Computed values

CsKP3 (Fmmm, no. 69) by TPSS (remark: doubtful: it includes the strain energy of another functional's geometry) → ΔEf -0.51 eV atom⁻¹
Al2Cu (I4/mmm) by PET-OMAD-S (machine-learned potential) → ΔEf -0.11 eV atom⁻¹; vs experimental value: Al2Cu (I4/mcm): formation enthalpy = -9.75 kcal/mol, or -0.141 eV/atom (298 K)